Simulation summary

compound  space group  functional  result
Cd4Te3Se  P-43m  r2SCAN+rVV10  mean phonon frequency (Cd) 96 cm-1; mean phonon frequency (Te) 109 cm-1; mean phonon frequency (Se) 141 cm-1
layered LiCrO₂  -  r2SCAN+U  mean phonon frequency (Li) 337 cm-1; mean phonon frequency (Cr) 326 cm-1; mean phonon frequency (O) 471 cm-1
YCoF₅  C2/c, No. 15  r2SCAN+U  mean phonon frequency (Y) 200 cm-1; mean phonon frequency (Co) 228 cm-1; mean phonon frequency (F) 271 cm-1
Sn3IrS8  C2/m  r2SCAN+rVV10  mean phonon frequency (Sn) 130 cm-1; mean phonon frequency (Ir) 136 cm-1; mean phonon frequency (S) 262 cm-1
Ag₂In₂Se₃S  C2, No. 5  r2SCAN+rVV10  mean phonon frequency (Ag) 71 cm-1; mean phonon frequency (In) 123 cm-1; mean phonon frequency (Se) 148 cm-1; mean phonon frequency (S) 250 cm-1
Ca3FeRhO6  R-3c  r2SCAN+U  mean phonon frequency (Ca) 213 cm-1; mean phonon frequency (Fe) 238 cm-1; mean phonon frequency (Rh) 271 cm-1; mean phonon frequency (O) 400 cm-1
perovskite KCoF3  Pm-3m  r2SCAN+U  mean phonon frequency (K) 124 cm-1; mean phonon frequency (Co) 232 cm-1; mean phonon frequency (F) 251 cm-1
Ca₂NiPtO₆  P2₁/c, No. 14  r2SCAN+U  mean phonon frequency (Ca) 210 cm-1; mean phonon frequency (Ni) 216 cm-1; mean phonon frequency (Pt) 183 cm-1; mean phonon frequency (O) 397 cm-1
SrZnOTe  P6₃mc, No. 186  DFT-r2SCAN  mean phonon frequency (Sr) 121 cm-1; mean phonon frequency (Zn) 155 cm-1; mean phonon frequency (O) 354 cm-1; mean phonon frequency (Te) 106 cm-1
Bi₂MnRuO₈  Cmmm, No. 65  r2SCAN+U  mean phonon frequency 312 cm-1; Debye temperature of the mean phonon frequency 598 K; widest phonon gap 36 cm-1; zero point energy 57.9 meV/atom; isochoric specific heat at 298 K 0.345 J/(g K)
brownmillerite Ca₂MnFeO₅  -  r2SCAN+U  mean phonon frequency (Ca) 213 cm-1; mean phonon frequency (Mn) 286 cm-1; mean phonon frequency (Fe) 274 cm-1; mean phonon frequency (O) 400 cm-1
Na₂Tm₂B₂TeO₁₀  P2₁/c, No. 14  DFT-r2SCAN  mean phonon frequency (Na) 169 cm-1; mean phonon frequency (Tm) 144 cm-1; mean phonon frequency (B) 903 cm-1; mean phonon frequency (Te) 264 cm-1; mean phonon frequency (O) 485 cm-1
K2(HF)4(HF2)F  P21/c  DFT-r2SCAN  mean phonon frequency (K) 123 cm-1; mean phonon frequency (H) 1485 cm-1; mean phonon frequency (F) 237 cm-1
MgIn₂VO₆  P1, No. 1  r2SCAN+U  mean phonon frequency (Mg) 320 cm-1; mean phonon frequency (In) 168 cm-1; mean phonon frequency (V) 315 cm-1; mean phonon frequency (O) 437 cm-1
BaMg₅Sb₄  P3̄m1, No. 164  r2SCAN+rVV10  mean phonon frequency (Ba) 84 cm-1; mean phonon frequency (Mg) 197 cm-1; mean phonon frequency (Sb) 101 cm-1
Zn₂SiS₄  I4̄2m, No. 121  DFT-r2SCAN  mean phonon frequency (Zn) 146 cm-1; mean phonon frequency (Si) 398 cm-1; mean phonon frequency (S) 272 cm-1